## PdSbSe in P2<sub>1</sub>3, No. 198
r2SCAN, from the optical spectrum results
intraband plasma frequency: 2.92 eV